Calculated properties

V-Fe-Pd compound VFePd₁₄ (space group P4/mmm, #123) / DFT-r2SCAN / V-3d N(EF) per eV per V atom 1.62 / Fe-3d N(EF) per eV per Fe atom 0.35 / Pd-4d N(EF) per eV per Pd atom 0.80
Y-Cr-Ni compound Y₂Cr₂Ni₁₅ (space group R3̄m, #166) / DFT-r2SCAN / Y-4d N(EF) per eV per Y atom 0.27 / Cr-3d N(EF) per eV per Cr atom 0.84 / Ni-3d N(EF) per eV per Ni atom 0.96
Ce-Au-Pb compound CeAuPb (space group P6₃/mmc, #194) / DFT-r2SCAN / Ce-5d N(EF) per eV per Ce atom 0.51 / Ce-4f N(EF) per eV per Ce atom 0.20 / Au-5d N(EF) per eV per Au atom 0.056 / Pb-6s N(EF) per eV per Pb atom 0.015 / Pb-6p N(EF) per eV per Pb atom 0.15
LaCeAg₂Sb₄ (lanthanum cerium silver antimonide) (space group P4mm, #99) / r2SCAN+rVV10 / Sb-5p N(EF) per eV per Sb atom 0.24